SnZr2Si3 [Pmmn, #59] / the Boltzmann equation for a metal (on r2SCAN's electron-phonon coupling, with PBEsol's spin-orbit correction) / electron mean free path λ at 300 K (r2SCAN, with any SOC correction) 10.2 nm / r2SCAN electron-phonon resistivity at 300 K, SOC-corrected where applicable 28.62 uOhm cm / r2SCAN square-wire resistivity ρ (w = 8 nm, T = 300 K, any SOC correction included) 44.7 uOhm cm / electron Drude lifetime τD at T = 300 K from r2SCAN, with spin–orbit correction if any 15.5 fs / electrical resistivity anisotropy ratio (max/min) 4.23 / lowest principal resistivity ρ_min at 300 K (phonon scattering only) 20.38 uOhm cm
Rh7B3 [P63mc] / phonons alone in r2SCAN, at 300 K / electron mean free path λ at 300 K (r2SCAN, with any SOC correction) 1.4 nm / resistivity due to electron-phonon scattering at 300 K 109.31 uOhm cm; vs measured: resistivity 88 μΩ cm (293 K)
Hf6CN2 [P-31m] / the Boltzmann equation for a metal (on r2SCAN's electron-phonon coupling, with PBEsol's spin-orbit correction) / electron mean free path λ at 300 K (r2SCAN, with any SOC correction) 2.7 nm / r2SCAN electron-phonon resistivity at 300 K, SOC-corrected where applicable 57.13 uOhm cm / r2SCAN square-wire resistivity ρ (w = 8 nm, T = 300 K, any SOC correction included) 66.2 uOhm cm / electron Drude lifetime τD at T = 300 K from r2SCAN, with spin–orbit correction if any 6.6 fs / resistivity along the most resistive direction divided by that along the least resistive (r²SCAN, any spin-orbit correction included) 1.29 / minimum over directions of the phonon-limited resistivity ρ at 300 K (r2SCAN, with SOC correction if any) 52.82 uOhm cm
SrPd4As2 [P42/mnm] / phonons alone in r2SCAN, at 300 K / electron mean free path λ at 300 K (r2SCAN, with any SOC correction) 5.5 nm / r2SCAN electron-phonon resistivity at 300 K, SOC-corrected where applicable 37.53 uOhm cm
Ni6NbZr [P-6m2, #187] / phonons alone in r2SCAN, at 300 K / electron mean free path λ at 300 K (r2SCAN, with any SOC correction) 9.2 nm / resistivity due to electron-phonon scattering at 300 K 33.20 uOhm cm
Nb2C [Pnma] / phonons alone in r2SCAN, at 300 K / electron mean free path λ at 300 K (r2SCAN, with any SOC correction) 12.2 nm / r2SCAN electron-phonon resistivity at 300 K, SOC-corrected where applicable 36.11 uOhm cm
Ga5ZnSc2 [Pbam, #55] / phonons alone in r2SCAN, at 300 K / electron mean free path λ at 300 K (r2SCAN, with any SOC correction) 12.8 nm / r2SCAN electron-phonon resistivity at 300 K, SOC-corrected where applicable 11.56 uOhm cm
Sn5Se6 [C2/m, #12] / the Boltzmann equation for a metal (on r2SCAN's electron-phonon coupling, with PBEsol's spin-orbit correction) / electron mean free path λ at 300 K (r2SCAN, with any SOC correction) 2.5 nm / r2SCAN electron-phonon resistivity at 300 K, SOC-corrected where applicable 152.45 uOhm cm / r2SCAN square-wire resistivity ρ (w = 8 nm, T = 300 K, any SOC correction included) 165.8 uOhm cm / electron Drude lifetime τD at T = 300 K from r2SCAN, with spin–orbit correction if any 4.5 fs / electrical resistivity anisotropy ratio (max/min) 1.48 / lowest principal resistivity ρ_min at 300 K (phonon scattering only) 125.32 uOhm cm
TlPd7 [Fm-3m, #225] / the Boltzmann equation for a metal (on r2SCAN's electron-phonon coupling, with PBEsol's spin-orbit correction) / electron mean free path λ at 300 K (r2SCAN, with any SOC correction) 6.0 nm / r2SCAN electron-phonon resistivity at 300 K, SOC-corrected where applicable 22.44 uOhm cm / r2SCAN square-wire resistivity ρ (w = 8 nm, T = 300 K, any SOC correction included) 35.2 uOhm cm / electron Drude lifetime τD at T = 300 K from r2SCAN, with spin–orbit correction if any 13.8 fs / resistivity along the most resistive direction divided by that along the least resistive (r²SCAN, any spin-orbit correction included) 1.00 / minimum over directions of the phonon-limited resistivity ρ at 300 K (r2SCAN, with SOC correction if any) 22.44 uOhm cm
Tl3Mg5 [Cmmm, #65] / the Boltzmann equation for a metal (on r2SCAN's electron-phonon coupling, with PBEsol's spin-orbit correction) / electron mean free path λ at 300 K (r2SCAN, with any SOC correction) 9.1 nm / r2SCAN electron-phonon resistivity at 300 K, SOC-corrected where applicable 16.36 uOhm cm / r2SCAN square-wire resistivity ρ (w = 8 nm, T = 300 K, any SOC correction included) 32.4 uOhm cm / Drude relaxation time at 300 K 8.12 fs / resistivity along the most resistive direction divided by that along the least resistive (r²SCAN, any spin-orbit correction included) 1.09 / minimum over directions of the phonon-limited resistivity ρ at 300 K (r2SCAN, with SOC correction if any) 15.89 uOhm cm
V3N2 [R-3c] / phonons alone in r2SCAN, at 300 K / electron mean free path λ at 300 K (r2SCAN, with any SOC correction) 2.3 nm / r2SCAN electron-phonon resistivity at 300 K, SOC-corrected where applicable 54.77 uOhm cm
Y4Cu2Cd3 [P2/m] / phonons alone in r2SCAN, at 300 K / electron mean free path λ at 300 K (r2SCAN, with any SOC correction) 3.6 nm / r2SCAN electron-phonon resistivity at 300 K, SOC-corrected where applicable 53.48 uOhm cm
Pt3ThB [P4mm, #99] / the Boltzmann equation for a metal (on r2SCAN's electron-phonon coupling, with PBEsol's spin-orbit correction) / electron mean free path λ at 300 K (r2SCAN, with any SOC correction) 5.2 nm / resistivity due to electron-phonon scattering at 300 K 32.01 uOhm cm / r2SCAN square-wire resistivity ρ (w = 8 nm, T = 300 K, any SOC correction included) 35.8 uOhm cm / electron Drude lifetime τD at T = 300 K from r2SCAN, with spin–orbit correction if any 8.8 fs / resistivity along the most resistive direction divided by that along the least resistive (r²SCAN, any spin-orbit correction included) 1.55 / minimum over directions of the phonon-limited resistivity ρ at 300 K (r2SCAN, with SOC correction if any) 24.41 uOhm cm
Ga3Ti10As3 [P-62m, #189] / phonons alone in r2SCAN, at 300 K / electron mean free path λ at 300 K (r2SCAN, with any SOC correction) 3.8 nm / r2SCAN electron-phonon resistivity at 300 K, SOC-corrected where applicable 71.95 uOhm cm
Ni2LaB2 [C2/c, #15] / phonons alone in r2SCAN, at 300 K / electron mean free path λ at 300 K (r2SCAN, with any SOC correction) 3.4 nm / r2SCAN electron-phonon resistivity at 300 K, SOC-corrected where applicable 55.62 uOhm cm
L12 AgCu3 [Pm-3m, #221] / phonons alone in r2SCAN, at 300 K / electron mean free path λ at 300 K (r2SCAN, with any SOC correction) 32.4 nm / r2SCAN electron-phonon resistivity at 300 K, SOC-corrected where applicable 2.52 uOhm cm
CuIn2Se4 [I-4] / phonons alone in r2SCAN, at 300 K / electron mean free path λ at 300 K (r2SCAN, with any SOC correction) 4.3 nm / r2SCAN electron-phonon resistivity at 300 K, SOC-corrected where applicable 67.30 uOhm cm
PbMoTi2 [P4/mmm, #123] / the Boltzmann equation for a metal (on r2SCAN's electron-phonon coupling, with PBEsol's spin-orbit correction) / electron mean free path λ at 300 K (r2SCAN, with any SOC correction) 5.1 nm / r2SCAN electron-phonon resistivity at 300 K, SOC-corrected where applicable 42.33 uOhm cm / r2SCAN square-wire resistivity ρ (w = 8 nm, T = 300 K, any SOC correction included) 49.8 uOhm cm / electron Drude lifetime τD at T = 300 K from r2SCAN, with spin–orbit correction if any 12.0 fs / resistivity along the most resistive direction divided by that along the least resistive (r²SCAN, any spin-orbit correction included) 1.33 / minimum over directions of the phonon-limited resistivity ρ at 300 K (r2SCAN, with SOC correction if any) 35.41 uOhm cm
V3B2 [P4/mbm, #127] / phonons alone in r2SCAN, at 300 K / electron mean free path λ at 300 K (r2SCAN, with any SOC correction) 15.5 nm / resistivity due to electron-phonon scattering at 300 K 9.70 uOhm cm; vs measured: resistivity 19 μΩ cm
CsCl-type PdSc / phonons alone in r2SCAN, at 300 K / electron mean free path λ at 300 K (r2SCAN, with any SOC correction) 7.7 nm / resistivity due to electron-phonon scattering at 300 K 10.77 uOhm cm
Cu2Sc [I4/mmm, #139] / phonons alone in r2SCAN, at 300 K / electron mean free path λ at 300 K (r2SCAN, with any SOC correction) 11.7 nm / resistivity due to electron-phonon scattering at 300 K 12.72 uOhm cm
PdCoP [P4/nmm, #129] / phonons alone in r2SCAN, at 300 K / electron mean free path λ at 300 K (r2SCAN, with any SOC correction) 16.7 nm / r2SCAN electron-phonon resistivity at 300 K, SOC-corrected where applicable 24.11 uOhm cm
Al2Co2Si [P-3m1, #164] / phonons alone in r2SCAN, at 300 K / electron mean free path λ at 300 K (r2SCAN, with any SOC correction) 9.3 nm / resistivity due to electron-phonon scattering at 300 K 11.83 uOhm cm
Hf3GeC [Cmcm, #63] / the Boltzmann equation for a metal (on r2SCAN's electron-phonon coupling, with PBEsol's spin-orbit correction) / electron mean free path λ at 300 K (r2SCAN, with any SOC correction) 5.4 nm / r2SCAN electron-phonon resistivity at 300 K, SOC-corrected where applicable 29.37 uOhm cm / r2SCAN square-wire resistivity ρ (w = 8 nm, T = 300 K, any SOC correction included) 24.8 uOhm cm / electron Drude lifetime τD at T = 300 K from r2SCAN, with spin–orbit correction if any 10.3 fs / electrical resistivity anisotropy ratio (max/min) 2.66 / lowest principal resistivity ρ_min at 300 K (phonon scattering only) 17.21 uOhm cm